{"formula": "As DB (AsGaIn back-bonded) near Al2O3/In0.5Ga0.5As(001) with As termination", "case": "1.4 Å into the In0.5Ga0.5As from interface 2, the lower As-terminated (001) face of In0.5Ga0.5As against Al2O3, total charge +1, reaction: As-H + H on an anion → bare As + H2", "xc": "r2SCAN meta-GGA", "remark": "one path at one site in one model; the bonds that change differ from those named; only H's modes are counted; not checked against measurements", "zero-point vibrational energy (ZPVE) correction to the forward barrier height, with H [eV]": -0.141, "zero-point correction to the forward migration or reaction barrier for ²H [eV]": -0.100, "ΔE_ZPE,rev (H) [eV]": -0.022, "ΔE_ZPE,rev (D) [eV]": -0.015, "reaction-energy shift from zero-point motion for ¹H [eV]": -0.120, "change in reaction energy due to zero-point energy, deuterated [eV]": -0.085}
{"formula": "free pair of neutral yttrium and lanthanum atoms", "case": "pair potential normalized to the Coulomb repulsion of the bare nuclei, lowest electronic state obtained", "xc": "scalar-relativistic r2SCAN", "remark": "not checked against measurements; r2SCAN's free La atom has a configuration that isn't the lowest in CCSD(T)", "interatomic screening function at 1.1 Å separation": 0.00615, "interatomic screening function at 1.2 Å separation": 0.00453, "interatomic screening function at 1.3 Å separation": 0.00333, "interatomic screening function at 1.4 Å separation": 0.00241, "interatomic screening function at 1.5 Å separation": 0.00172, "interatomic screening function at 1.6 Å separation": 0.00121}
{"formula": "Ni_Ta defect 4.2 Å beneath the Si-terminated (10-12) surface of TaSi2", "xc": "r2SCAN+rVV10 on rescaled rev-vdW-DF2 geometries", "remark": "the same calculation in rev-vdW-DF2 missed its lab check on pure metals", "energy change on replacing one Ta with Ni (solid Ta and ferromagnetic solid Ni reservoirs) [eV]": 2.66}
{"formula": "clean tungsten (110) surface", "case": "reaction MoCp2H2 → MoH(C5H5)2* + H* (MoCp2H2 = bis(cyclopentadienyl)dihydridomolybdenum), 1.13 nm² surface unit cell", "xc": "optB88-vdW//r2SCAN+rVV10", "remark": "r2SCAN+rVV10 missed its lab check on barriers", "E_TS − E(separated reactants) [eV]": -4.26}
{"formula": "aqueous etch step in which H2O, aided by H3PO4, breaks the Si-N bond of Si(NH2)-NH at one corner of the silicon nitride model cage Si4(NH)6 with H on the other corners", "case": "associative pathway, 3 additional explicit waters, etchant concentration 1 mol/L", "xc": "LC-ωPBE-D3(BJ)/SMD//B3LYP-D4", "remark": "this method missed its lab check; the change with temperature is unreliable; ωB97M-V's Si-N barriers are far below those from measured etch rates", "log10 of the per-bond transition state theory rate in s⁻¹ at 80 °C in 1 M etchant": 10.5, "log10 of the per-bond transition state theory rate in s⁻¹ at 160 °C in 1 M etchant": 9.6}
{"formula": "wurtzite ZnO with 50% Cd on the cation sublattice", "case": "fully relaxed, one Zn24Cd24O48 SQS, lowest unconstrained polarization switching pathway found for 48 f.u.", "xc": "HSE06 on r2SCAN+rVV10 geometries", "remark": "not checked against measurements", "switching barrier E_b [meV per formula unit]": 46.7}
{"formula": "amorphous In-Zn oxide (In:Zn = 1:3)", "case": "Zn atom (bonded to 4 O; 3.88 Å from the defect) at an O vacancy (charge +2; the missing O was bonded to 3 In and 1 Zn; nearest metals In at 2.0 Å, In at 2.2 Å, In at 2.6 Å, Zn at 2.8 Å and Zn at 2.9 Å)", "xc": "LAK on r2SCAN geometries", "remark": "such values missed their lab check; a learned potential made the glass; includes a lasting rearrangement of the glass; the sign means little, as η is near 1", "nuclear quadrupole coupling constant C_Q of ⁶⁷Zn [MHz]": 10.9}
{"formula": "fivefold-coordinated site on ScF3(100)", "case": "reaction Sc* + 3 F* + CO(g) → Sc vacancy + ScF3(CO)(g) at a top Sc atom (originally bonded to 5 F), surface unit cell of 1.62 nm²", "xc": "r2SCAN+rVV10", "remark": "not checked against measurements; the vacancy's form may be peculiar to r2SCAN+rVV10", "energy change of the overall reaction per etched atom [eV]": 4.79}
{"formula": "bare m-HfO2(-111) surface", "case": "surface O atom (bonded to H and 2 Hf; 0.1 Å above the adsorbate-free surface's top heavy atom) beside reacted HBr (split into Br (on Hf) and H (on O)), adsorbed at a surface density of 0.76 × 10¹⁴ per cm²", "xc": "HSE06 ΔSCF on r2SCAN+rVV10 geometries", "remark": "its lab check passed, but had no case like this; other products may be lower", "binding energy E_b of the oxygen 1s level with respect to the vacuum level of the surface without adsorbates (calibrated to one measured line) [eV]": 536.98, "O 1s binding energy shift relative to the substrate peak [eV]": 1.50}
{"formula": "amorphous In-Ga-Zn oxide (In:Ga:Zn = 1:1:2)", "case": "O atom (bonded to 2 In and 1 Zn at 1.90 to 2.21 Å), defect-free, quenched sample 1", "xc": "r2SCAN meta-GGA", "remark": "such values missed their lab check; a learned potential made the glass", "¹⁷O NMR quadrupolar coupling parameter C_Q [MHz]": 4.20, "quadrupolar asymmetry parameter η_Q": 0.37}
{"formula": "AlN", "case": "phosphorus atom occupying an aluminum lattice site, direction-averaged, q = +2, n_def = 1e20 cm⁻³, carrier-phonon scattering not included", "xc": "r2SCAN + T-matrix and Boltzmann transport", "remark": "this method missed its lab check on dopants that give free carriers; the defect's scattering is probably a little low", "reduction in lattice thermal conductivity at room temperature [%]": 24, "1/κ_defective − 1/κ_pristine at room temperature [m K/kW]": 0.93}
{"formula": "TiOsSi", "sg": "Ima2", "case": "r2SCAN structure, axes c < a < b", "xc": "r2SCAN + Boltzmann transport with a constant relaxation time", "remark": "this method missed its lab check on Hall coefficients for a constant mean free path; a component's sign depends on the scattering that is assumed; so anisotropic that a polycrystal's value can lie far from the mean", "295 K ordinary Hall coeff. (low field, B along a, − for electrons, + for holes) [×10⁻¹⁰ m³/C]": -4.41, "initial slope dρ_H/dB of the ordinary Hall resistivity for B ∥ b at 295 K (negative if electron-like) [×10⁻¹⁰ m³/C]": 5.51, "low-field ordinary Hall coefficient R_H at 295 K for B ∥ c [×10⁻¹⁰ m³/C]": -2.37, "directional mean of the ordinary Hall coefficient for ω_cτ ≪ 1 at 295 K (R_H < 0 for electrons) [×10⁻¹⁰ m³/C]": -0.424}
{"formula": "the gas-phase ligand exchange HfI4 + BH3 → HfHI3 + BH2I", "xc": "collision-limit rate theory on r2SCAN-D4//ωB97X-D3(BJ)", "remark": "not checked against measurements; no saddle was found, and the real rate may be far lower", "log10 k_∞ at 100 °C (upper limit, k_∞ in cm³ molecule⁻¹ s⁻¹)": -23.6, "log10 k_∞ at 200 °C (upper limit, k_∞ in cm³ molecule⁻¹ s⁻¹)": -20.1, "log10 k_∞ at 300 °C (upper limit, k_∞ in cm³ molecule⁻¹ s⁻¹)": -17.8, "log10 k_∞ at 400 °C (upper limit, k_∞ in cm³ molecule⁻¹ s⁻¹)": -16.1}
{"formula": "CH3CH2CH2CH2 on Co(0001)", "xc": "rev-vdW-DF2", "d_min(C–Co), adsorbate C to surface Co [Å]": 2.14, "d_min(H–Co), adsorbate H to surface Co [Å]": 1.80, "longest C-C bond length in the adsorbate [Å]": 1.53, "length of the C–H bond in the adsorbed state [Å]": 1.17}
{"formula": "Ru(CH2CHCH2)(CH2CHCH) adsorbed on Ru(0001)", "xc": "r2SCAN+rVV10//rev-vdW-DF2", "remark": "the same calculation in rev-vdW-DF2 missed its lab check", "formation energy referenced to solid Ru and gas-phase CH4 and H2 [eV]": 5.12}
{"formula": "amorphous InGaZnO4 cooled from the melt at 3 K/ps", "case": "Ga atom (neighbours O at 1.87, 1.88 and 1.97 Å; nearest metal Zn at 3.06 Å; 1.84 Å from the defect) with the most spin in its sphere at an O vacancy (charge +1; the missing O was bonded to 1 In, 1 Ga and 2 Zn; nearest metals Ga at 1.8 Å, Zn at 1.9 Å, In at 2.5 Å, Zn at 2.8 Å and Ga at 3.6 Å)", "xc": "LAK on r2SCAN geometries", "remark": "not checked against measurements; a learned potential made the glass; it may ionize in a larger cell; the isotropic part lacks core polarization; this form is never the stable one in HSE06", "isotropic ⁶⁹Ga hyperfine interaction A_iso [MHz]": 2537, "gallium-69 principal hyperfine value of least magnitude [MHz]": 2476, "principal value of A(⁶⁹Ga) with the second-largest magnitude [MHz]": 2477, "principal ⁶⁹Ga hyperfine coupling constant of largest magnitude [MHz]": 2657}
{"formula": "layer of C6H6 adsorbed on the silicon/titanium-terminated (131) face of TiSi2 in the C54 structure (indexed with a < b < c)", "case": "1.84 nm² surface supercell", "xc": "rev-vdW-DF2", "remark": "not checked against measurements; at best metastable in rev-vdW-DF2; a forced packing, past saturation", "adsorption energy per adsorbate averaged over the adlayer, 3.3 per square nanometre, negative if bound [eV]": -0.53}
{"formula": "ferroelectric Pca2_1 ZrO2(001) film sandwiched between Ti-terminated TiN(111) electrodes under short-circuit conditions", "case": "8 cation planes thick, rock-salt TiN strained to fit the film, abrupt single-domain model, polarization counted from cubic fluorite, at the interface that the polarization points toward", "xc": "r2SCAN+rVV10", "remark": "not checked against measurements; the film reconstructed here", "density of atomic contacts across the interface between film-side O and electrode-side Ti [per nm²]": 22.5, "shortest O(film)–Ti(electrode) distance [Å]": 2.01, "average contact length d_avg from oxygen in the film to titanium in the electrode [Å]": 2.15, "density of atomic contacts across the interface between film-side Zr and electrode-side Ti [per nm²]": 23.8, "shortest Zr(film)–Ti(electrode) distance [Å]": 2.74, "average contact length d_avg from zirconium in the film to titanium in the electrode [Å]": 3.24}
{"formula": "a-TiO2 (4.1 OH/nm²) after the reaction O-H* + Ru(EtCp)2 → O-Ru(EtCp)* + EtCpH", "case": "reaction Ru(EtCp)* + H2 → RuH(EtCp)* + H* (with that H on an atom that held the fragment), cell footprint 1.46 nm², gas pressure set to 10 Pa", "xc": "transition-state theory on optB88-vdW//r2SCAN+rVV10", "remark": "not checked against measurements; includes a rearrangement of the surface; one patch of a glass that a learned potential made; the adsorbed molecule has a nearly broken bond; the product can fall back, so it assumes a further step that takes 1 s", "common logarithm of the net per-site reaction rate in s⁻¹ at 150 °C, competition from other reactions ignored": -5.9, "common logarithm of the net per-site reaction rate in s⁻¹ at 250 °C, competition from other reactions ignored": -6.8, "common logarithm of the net per-site reaction rate in s⁻¹ at 350 °C, competition from other reactions ignored": -7.4, "common logarithm of the net per-site reaction rate in s⁻¹ at 450 °C, competition from other reactions ignored": -7.8}
{"formula": "the gas-phase ion-pair formation e⁻ + GaMe3(NH3) → GaMe2(NH3)⁺ + CH3⁻ + e⁻", "xc": "CCSD(T)//ωB97X-D3(BJ)", "remark": "not checked against measurements", "thermodynamic threshold (T = 0 K) [eV]": 8.25}
{"formula": "amorphous In-Ga oxide (In:Ga = 1:2)", "case": "O atom (bonded to 2 In and 1 Ga; 3.99 Å from the defect) at an O vacancy (charge 0; the missing O was bonded to 2 In and 2 Ga; nearest metals Ga at 1.5 Å, In at 1.9 Å, In at 2.3 Å, Ga at 2.5 Å and Ga at 3.4 Å)", "xc": "r2SCAN meta-GGA", "remark": "such values missed their lab check; a learned potential made the glass", "¹⁷O NMR quadrupolar coupling parameter C_Q [MHz]": 4.78, "quadrupolar asymmetry parameter η_Q": 0.87}
{"formula": "an adlayer of CH3 on Mo(110)", "case": "1.12 nm² cell", "xc": "optB88-vdW//rev-vdW-DF2", "remark": "at best metastable in rev-vdW-DF2; a forced packing, past saturation", "adsorption energy per adsorbate averaged over the adlayer, 12.5 per square nanometre, negative if bound [eV]": -1.49}
{"formula": "(50-52) twin grain boundary in WC-structured TaN", "xc": "r2SCAN + Landauer transport", "remark": "this method missed its lab check on pure metals' clean boundaries; a lower structure may exist; sensitive to the cell, as the crystal has few channels", "resistance-area product [fΩ m²]": 167, "mean electron reflection probability [%]": 84.9, "Landauer conductance per unit cross-sectional area [×10¹⁵ S/m²]": 0.005093}
{"formula": "1T-ZrS2 (monolayer, free-standing), defect: V_Zr", "xc": "rev-vdW-DF2", "remark": "one charge is never the lowest in HSE06 (negative U); such values missed their lab check", "double donor level (+/2+) above E_v [eV]": -0.05, "double donor level (+/2+) below E_c [eV]": 1.19, "position of the +2/+1 defect transition level relative to E_vac [eV]": -6.65, "donor level (0/+) above E_v [eV]": -0.10, "donor level (0/+) below E_c [eV]": 1.23, "position of the +1/0 defect transition level relative to E_vac [eV]": -6.69}